DFT results

non-crystalline In-Zn oxide of metal composition In:Zn = 1:2, O atom (bonded to 1 In and 3 Zn; 3.43 Å from the defect) at interstitial H (charge -1; as a hydroxyl; nearest metals Zn at 2.5 Å, Zn at 2.7 Å, In at 2.8 Å, Zn at 2.8 Å and In at 3.1 Å) | LAK on r2SCAN geometries (remark: such values missed their lab check; a learned potential made the glass; it may ionize in a larger cell; metals trap two of the electrons, and in HSE06 such forms are almost never as stable as charge +1; includes a lasting rearrangement of the glass) | ¹⁷O C_Q: -1.16 MHz
β-gallium sesquioxide [C2/m], Cl–Fe complex (Cl_O–Fe_Ga), charge +1, spin 5/2, on the O site with 3 Ga at a mean 1.91 Å and the Ga site with 6 O at a mean 2.00 Å, about C1 symmetry, nucleus: O with 2 Ga at 1.84 to 1.95 Å and 1 Fe at 1.95 Å, 1.95 Å from the atom with the most spin | HSE | ¹⁷O HFC principal value Aii (lowest in magnitude): -10.4 MHz | intermediate-magnitude principal value of the ¹⁷O hyperfine tensor: -13.4 MHz | largest-magnitude principal value of the ¹⁷O hyperfine tensor: -20.2 MHz | core correction A1c to the ¹⁷O Fermi-contact hyperfine coupling: 3.92 MHz
OH-treated Ga dangling bond (N3 back-bonded) near the SiO2/Al0.25Ga0.75N interface on the polar faces, 0.5 Å into the Al0.25Ga0.75N from interface 1, the metal face, (0001), of Al0.25Ga0.75N against SiO2 | r²SCAN (remark: one site in one model; the passivant also bonds to other atoms; this method missed its lab check) | bond length O-H (q = 0): 0.967 Å | harmonic O-H stretch wavenumber, charge state 0: 3744 1/cm | anharmonic ν(O-H), q = 0: 3573 1/cm | harmonic O–D stretching frequency, charge state 0: 2726 1/cm | anharmonic fundamental O–²H stretch wavenumber, charge state 0: 2634 1/cm
β-Si3N4 [P63/m], Al on Si's site next to C on Si's site, in its lowest form at each charge | r²SCAN (remark: the pair may not be bound; the supercell may bias an open shell's anisotropy; not checked against measurements) | lowest principal value of the defect elastic dipole, q = -2, Fermi energy at the valence-band maximum (expansion positive): -6.5 eV | intermediate principal double-force moment of the defect (elastic dipole, positive = expansive), charge -2, Fermi level at the top of the valence band: -1.2 eV | P_max(q = -2, EF = E_VBM), largest eigenvalue of the elastic dipole tensor (positive = expansion): 16.1 eV
aluminium nitride, Ge–N complex (Ge_Al–N_i), charge +1, spin 1/2, about Cs symmetry, nucleus: N with 1 Ge at 1.84 Å and 3 Al at 1.89 to 1.94 Å, 2.82 Å from the atom with the most spin, mean of 2 alike | HSE | p-projected spin magnetization within the atom's PAW sphere: 0.009 electrons
solid W(C5H4tBu)2H2, molecular crystal, space group P-1, 2 formula units per primitive cell, hypothetical packing copied from the Mo analogue | r2SCAN+rVV10//rev-vdW-DF2 (remark: the same calculation in rev-vdW-DF2 missed its lab check on differences between like compounds) | enthalpy of sublimation at 298 K: 121.2 kJ mol⁻¹
GaN(10-10) with coadsorbed NH2 (one on each surface Ga) and H (one on each surface N), etch step *Ga + *NH2 + HCl(g) + H2O(g) → *Ga-Cl + H2O(g) + NH3(g) (HCl turning NH2 into NH3, with H2O as the proton's relay), 0.99 nm² cell | r2SCAN+rVV10 | length of the new gallium–chlorine bond in the reaction product: 2.24 Å
(100) LiF surface, reaction Li* + F* + CH3COOH(g) → Li vacancy + Li(CH3COO)(g) + HF(g) at a top Li atom (originally bonded to 5 F), 1.18 nm² cell | HSE06-D3(BJ)//r2SCAN+rVV10 (remark: r2SCAN+rVV10 missed its lab check on which materials etch) | energy of the overall reaction per atom removed: 3.81 eV